DFT results

When a GeSi layer with thickness d = 0.8 µm and doping N = 1·10¹⁶ cm⁻³ is calculated with VASP (PBE), the reverse breakdown voltage VBR is 18.6 V, the electron drift velocity at breakdown is 0.868 10⁷ cm/s and the field strength for a hole impact ionisation rate of 10⁴ per cm is 0.227 MV/cm.

We ran VASP (PBE) on a 1.4-µm-thick Ga4AsP3 layer doped at 1 × 10¹⁵ cm⁻³ and found that its reverse breakdown voltage VBR is 52.9 V and its electron threshold energy for impact ionization is 2.76 eV.

We ran VASP (PBE) on 4 µm of 3C-SiC, doped to 7e15 cm⁻³ and found that its reverse breakdown voltage VBR is 341 V, its peak breakdown field is 1.10 MV/cm and its electric field for an electron ionisation coefficient of 10⁴ cm⁻¹ is 1.08 MV/cm.

We ran VASP (PBE) on a cubic (3C) C drift region of thickness 20 µm and dopant density 2 × 10^15 cm^-3 and found that its reverse breakdown voltage VBR is 3530 V, its electric field for an electron ionisation coefficient of 10⁴ cm⁻¹ is 5.71 MV/cm and its hole impact ionization threshold energy is 6.28 eV.